Computed values

Within PBEsol, NiK2F2Br2 in C2/m, #12 (remark: doubtful) is found to have an electron effective mass m* of 1.93 m₀.
Pb2Ag2Se3 in C2/m, #12 was studied in r2SCAN, where its electron effective mass m* equals 0.20 m₀.
Ba6ZrSe5S3 in Fmm2 was studied in PBEsol, where its electron effective mass m* equals 0.57 m₀.
Within r2SCAN, ordered KSe0.75S0.25 in P3m1, #156 is found to have an electron effective mass m* of 0.55 m₀.
Na6B2AsP3 in R3, #146 was studied in PBEsol, where its electron effective mass m* equals 0.54 m₀.
ordered Hf0.5Ti0.5SnC2 in P3m1, #156 was studied in r2SCAN, where its electron effective mass m* equals 0.54 m₀.
Nb2LuLaS8 in I-4, #82 was studied in optB88-vdW, where its electron effective mass m* equals 1.30 m₀.
Within r²SCAN+D4, ZnHg2MgCd2S6 in Cm, #8 is found to have an electron effective mass m* of 0.15 m₀.
Zn2SnSiBiAs3 in P1 was studied in HSE06, where its electron effective mass m* equals 0.05 m₀.
ordered KNa0.5Li0.5Te0.75Se0.25 in Fmm2, #42 was studied in r²SCAN+D4, where its electron effective mass m* equals 0.26 m₀.
CdCaSe2 in R-3m, #166 was studied in MGGAC (remark: doubtful), where its electron effective mass m* equals 0.39 m₀.
AlAgSTe in I212121, #24 was studied in PBEsol, where its electron effective mass m* equals 0.17 m₀.
Within r2SCAN, Tl2MgSe4 in P-42m, #111 is found to have an electron effective mass m* of 0.10 m₀.
Cs3F2Cl in P-3m1, #164 was studied in WC, where its electron effective mass m* equals 0.42 m₀.
Within TASK, In2MgSeSTe2 in P1, #1 is found to have an electron effective mass m* of 0.31 m₀.
Within LDA, ordered Mg0.5Hg0.5Te0.5Se0.5 in Cm, #8 is found to have an electron effective mass m* of 0.08 m₀.
KICl2 in R-3m was studied in LDA, where its electron effective mass m* equals 0.81 m₀.
Ca4H6BrCl in C2/m, #12 was studied in r2SCAN (remark: doubtful), where its electron effective mass m* equals 0.60 m₀.
ordered Rb0.5K1.5NaSb in P3m1, #156 was studied in r²SCAN+SOC, where its electron effective mass m* equals 0.16 m₀.
Within LMBJ, NaSbSSe in R3m, #160 is found to have an electron effective mass m* of 0.28 m₀.
TiAg3NaS4 in P-43m, #215 was studied in r2SCAN (remark: doubtful), where its electron effective mass m* equals 1.90 m₀.
CaOBr in C2/m, #12 was studied in r²SCAN+D3(BJ) (remark: doubtful), where its electron effective mass m* equals 1.29 m₀.
YNaSSe in R3m, #160 was studied in TPSS, where its electron effective mass m* equals 0.53 m₀.
Ga3BP4 in Amm2, #38 was studied in PBEsol (remark: doubtful), where its electron effective mass m* equals 0.38 m₀.